Computed values

Crystal, System, Method, Remark, "Si 2p3/2 binding energy (referenced to the vacuum level of the adsorbate-free surface, calibrated to one measured line) [eV]", Si 2p3/2 chemical shift referenced to the substrate's own Si 2p3/2 line [eV], ΔBE_initial(Si 2p3/2) vs. substrate peak [eV], Final-state (screening) contribution to the Si 2p3/2 binding energy shift from the substrate line [eV]
Cl-covered Si(100)-p(2×1) with all dimers doubly occupied (one Cl per dimer Si), "surface Si atom (bonded to Cl and 2 Si, and to C of the adsorbate; 1.8 Å below the adsorbate-free surface's top heavy atom) beside reacted butanal (inserted into a surface Si-Si bond), coverage 0.85 × 10¹⁴ cm⁻²", r2SCAN ΔSCF on r2SCAN+rVV10 geometries, other products may be lower, 105.76, 0.83, 0.40, 0.43